Simulation summary

We ran r²SCAN+rVV10 on (Be, Zr)-codoped w-AlN with Be on 12.5% and Zr on 12.5% of cation sites (zero external stress, random alloy modelled by one Al36Be6Zr6N48 SQS) and found that its volume per cation is 21.25 Å^3, its unit-cell c/a ratio is 1.560 and its u_avg (wurtzite internal parameter) is 0.3908.
When wurtzite GaN with hafnium substituted on 18.8% of cation sites and a compensating cation-vacancy concentration of 6.25% of cation sites (zero stress, one Ga36Hf9N48 SQS supercell, best unconstrained minimum-energy path found for switching 48 f.u.) is calculated with r²SCAN+rVV10, the volume per cation at the transition state is 24.33 Å^3, the axial ratio c/a of the saddle-point configuration is 1.612 and the calculated E_gap (at the transition state) is 1.4 eV.
We ran r²SCAN+rVV10 on (Zn, Ti)-codoped w-GaN with Zn on 8.33% and Ti on 8.33% of cation sites ((0001) epitaxial film, -2% biaxial strain, alloy modeled by one Ga40Zn4Ti4N48 SQS) and found that its volume per cation is 22.23 Å^3, its unit-cell c/a ratio is 1.672, its u_avg (wurtzite internal parameter) is 0.3722 and its in-plane film stress, averaged over the two in-plane directions (tensile > 0) is -8.9 GPa.
We ran r²SCAN+rVV10 on monoclinic (P21/c) Hf0.5Zr0.5O2 with Mg on 6.25% of the cation sites and compensating vacancies on 3.12% of the O sites (clamped to the polar phase's (111) plane at 0% biaxial strain, in its own lowest orientation, one quasi-random Hf15Zr15Mg2O62 cell) (remark: the monoclinic phase is strongly distorted) and found that its volume per cation is 34.70 Å^3 and its in-plane film stress, averaged over the two in-plane directions (tensile > 0) is 3.6 GPa.
When Hf0.5Zr0.5O2:Sr (Pca2₁, 3.12% cation-site substitution, 1.56% of O sites vacant for charge balance) (fully relaxed, one Zr16Hf15SrO63 SQS, uniform shift-across (SA) switching path through Pbcm, O passing through the cation planes) is calculated with r²SCAN+rVV10, the volume per cation at the transition state is 33.01 Å^3 and the calculated E_gap (at the transition state) is 3.9 eV.
We ran r²SCAN+rVV10 on polar orthorhombic ZrO2 with Ti substituting for 6.25% of the cations ((001) film, εxx = εyy = 0%, single SQS cell (Zr30Ti2O64), lowest unconstrained switching pathway found, 32 f.u. switched) and found that its volume per cation at the transition state is 33.76 Å^3 and its calculated E_gap (at the transition state) is 3.7 eV.
When zinc blende Al0.75Sc0.25N with Lu on 8.33% of the cation sites (stress-free, one quasi-random Al32Sc12Lu4N48 cell) is calculated with r²SCAN+rVV10, the volume per cation is 23.54 Å^3.
We ran r²SCAN+rVV10 on polar orthorhombic Hf0.5Zr0.5O2 with Ti substituting for 6.25% of the cations ((001) film, εxx = εyy = -1%, single SQS cell (Hf15Zr15Ti2O64), lowest unconstrained switching pathway found, 32 f.u. switched) and found that its volume per cation at the transition state is 32.79 Å^3 and its calculated E_gap (at the transition state) is 3.4 eV.
When wurtzite AlN with In on 16.7% of the cation sites ((0001) film at +2% biaxial strain, one quasi-random Al40In8N48 cell) is calculated with r²SCAN+rVV10, the volume per cation is 22.84 Å^3, the unit-cell c/a ratio is 1.557, the u_avg (wurtzite internal parameter) is 0.3864 and the in-plane film stress, averaged over the two in-plane directions (tensile > 0) is 8.1 GPa.
We ran r²SCAN+rVV10 on HfO2, tetragonal, S.G. P42/nmc, 18.8% of cation sites occupied by Sn (zero external stress, random alloy modelled by one Hf26Sn6O64 SQS) (remark: the tetragonal cell is distorted, and is tetragonal only on average) and found that its volume per cation is 33.58 Å^3.
We ran r²SCAN+rVV10 on dysprosium-doped zinc blende AlN, 33.3 at.% on the cation sublattice (zero external stress, random alloy modelled by one Al32Dy16N48 SQS) and found that its volume per cation is 25.15 Å^3.
We ran r²SCAN+rVV10 on polar orthorhombic (Pca21) Hf0.5Zr0.5O2 with Y on 6.25% of the cation sites and compensating vacancies on 1.56% of the O sites ((111) film at 0% biaxial strain, one quasi-random Hf15Zr15Y2O63 cell, uniform polarization reversal with the polar and spacer layers swapping roles) and found that its volume per cation at the transition state is 33.78 Å^3 and its calculated E_gap (at the transition state) is 4.1 eV.
We ran r²SCAN+rVV10 on ZrO2 (Pca2₁) ((001) film, -3% biaxial strain, homogeneous switching via the tetragonal phase) and found that its volume per cation at the transition state is 32.58 Å^3 and its calculated E_gap (at the transition state) is 4.6 eV.
When charge-compensated Ga-doped tetragonal Hf0.5Zr0.5O2 (P42/nmc) with Ga on 6.25% of cation sites and vacancies on 1.56% of O sites (in-plane cell vectors of the polar phase's (111) plane scaled by 0% biaxial strain, own orientation of lowest energy, one special quasi-random Hf15Zr15Ga2O63 cell) is calculated with r²SCAN+rVV10 (remark: the tetragonal cell is distorted, and is tetragonal only on average), the volume per cation is 33.25 Å^3 and the in-plane film stress, averaged over the two in-plane directions (tensile > 0) is 0.7 GPa.
We ran r²SCAN+rVV10 on Al0.75Sc0.25N (wurtzite), La content 8.33% of cation sites (uniform switching path through layered-hexagonal, (0001) film, ε_biax = -2%, one quasirandom Al32Sc12La4N48 cell) and found that its volume per cation at the transition state is 22.62 Å^3, its axial ratio c/a of the saddle-point configuration is 1.556 and its calculated E_gap (at the transition state) is 1.9 eV.
When wz-GaN ((0001) thin film, +1% epitaxial strain, lowest unconstrained path found for ferroelectric switching of 48 f.u.) is calculated with r²SCAN+rVV10, the volume per cation at the transition state is 23.32 Å^3, the axial ratio c/a of the saddle-point configuration is 1.630 and the calculated E_gap (at the transition state) is 2.1 eV.
When NaCl-type AlN with Si on 12.5% of cation sites, compensated by 4.17% cation-site vacancies (zero external stress, random alloy modelled by one Al40Si6N48 SQS) is calculated with r²SCAN+rVV10, the volume per cation is 16.16 Å^3.
When (Zn, W)-codoped w-AlN with Zn on 25% and W on 8.33% of cation sites (zero stress, one Al32Zn12W4N48 SQS supercell, best unconstrained minimum-energy path found for switching 48 f.u.) is calculated with r²SCAN+rVV10, the volume per cation at the transition state is 22.61 Å^3, the axial ratio c/a of the saddle-point configuration is 1.621 and the calculated E_gap (at the transition state) is 0.4 eV.
We ran r²SCAN+rVV10 on GaN (wurtzite), In content 41.7% of cation sites (zero external stress, random alloy modelled by one Ga28In20N48 SQS) and found that its volume per cation is 25.83 Å^3, its unit-cell c/a ratio is 1.623 and its u_avg (wurtzite internal parameter) is 0.3776.
We ran r²SCAN+rVV10 on AlN (wurtzite), B content 16.7% of cation sites (uniform switching path through layered-hexagonal, (0001) film, ε_biax = +1%, one quasirandom Al40B8N48 cell) and found that its volume per cation at the transition state is 18.83 Å^3, its axial ratio c/a of the saddle-point configuration is 1.535 and its calculated E_gap (at the transition state) is 3.7 eV.
When polar orthorhombic (Pca21) ZrO2 with Sn on 6.25% of the cation sites (stress-free, one quasi-random Zr30Sn2O64 cell, uniform polarization reversal with the polar and spacer layers swapping roles) is calculated with r²SCAN+rVV10 (remark: another path to the same state is lower), the volume per cation at the transition state is 36.20 Å^3 and the calculated E_gap (at the transition state) is 4.7 eV.
When h-BN-like bulk AlN (layers kept flat) with 33.3 cat.% Sc filling consecutive basal planes one at a time (variable-cell relaxation to zero stress, Al32Sc16N48 supercell) is calculated with r²SCAN+rVV10, the volume per cation is 21.92 Å^3 and the unit-cell c/a ratio is 1.217.
When HfO2 (Pca2₁) (stress-free, uniform polarization reversal with oxygen crossing the cation planes, through Pbcm) is calculated with r²SCAN+rVV10, the volume per cation at the transition state is 32.26 Å^3 and the calculated E_gap (at the transition state) is 4.9 eV.
When Al0.75Sc0.25N (wurtzite), Y content 12.5% of cation sites (cell relaxed to zero stress, single Al30Sc12Y6N48 SQS, all units switched together via the layered hexagonal phase) is calculated with r²SCAN+rVV10, the volume per cation at the transition state is 23.06 Å^3, the axial ratio c/a of the saddle-point configuration is 1.270 and the calculated E_gap (at the transition state) is 1.9 eV.
When polar orthorhombic (Pca21) ZrO2 with Mn on 9.38% of the cation sites and compensating vacancies on 4.69% of the O sites (stress-free, one quasi-random Zr29Mn3O61 cell, lowest unconstrained path found for polarization reversal in 32 formula units) is calculated with r²SCAN+rVV10 (remark: a more distorted form of the stress-free polar phase is lower), the volume per cation at the transition state is 33.78 Å^3 and the calculated E_gap (at the transition state) is 1.8 eV.
We ran r²SCAN+rVV10 on wurtzite ZnO with Li on 25% of the cation sites and Sc on 25% of the cation sites (stress-free, one quasi-random Zn24Li12Sc12O48 cell) and found that its volume per cation is 23.19 Å^3, its unit-cell c/a ratio is 1.364 and its u_avg (wurtzite internal parameter) is 0.4394.
When polar Pca2₁ Hf0.5Zr0.5O2 with cation-site La and anion-site F fractions of 6.25% and 3.12% respectively (fully relaxed, one Hf15Zr15La2O62F2 SQS, uniform shift-across (SA) switching path through Pbcm, O passing through the cation planes) is calculated with r²SCAN+rVV10, the volume per cation at the transition state is 33.67 Å^3 and the calculated E_gap (at the transition state) is 4.5 eV.
We ran r²SCAN+rVV10 on wurtzite GaN with Sb on 33.3% of the cation sites (stress-free, one quasi-random Ga32Sb16N48 cell) and found that its volume per cation is 26.22 Å^3, its unit-cell c/a ratio is 1.697 and its u_avg (wurtzite internal parameter) is 0.3691.
We ran r²SCAN+rVV10 on Hf0.5Zr0.5O2, tetragonal, S.G. P42/nmc, 3.12% of cation sites occupied by Ge (zero external stress, random alloy modelled by one Zr16Hf15GeO64 SQS) and found that its volume per cation is 33.20 Å^3.
We ran r²SCAN+rVV10 on w-AlN:In with In at 25% of cation sites, filling adjacent (0001) cation layers successively (free of stress, Al36In12N48 per cell, easiest unconstrained route found for 180° polarization switching in 48 formula units) and found that its volume per cation at the transition state is 23.64 Å^3, its axial ratio c/a of the saddle-point configuration is 1.659 and its calculated E_gap (at the transition state) is 1.7 eV.
We ran r²SCAN+rVV10 on non-polar orthorhombic (Pbcn) HfO2 with N on 9.38% of the anion sites and compensating vacancies on 4.69% of the O sites (stress-free, Hf32O55N6 cell) and found that its volume per cation is 36.66 Å^3.
We ran r²SCAN+rVV10 on Hf0.5Zr0.5O2:La (6.25 cat%) in the monoclinic P21/c phase with compensating V_O on 1.56% of sites (in-plane cell vectors of the polar phase's (111) plane scaled by -3% biaxial strain, own orientation of lowest energy, one special quasi-random Hf15Zr15La2O63 cell) and found that its volume per cation is 34.24 Å^3 and its in-plane film stress, averaged over the two in-plane directions (tensile > 0) is -6.5 GPa.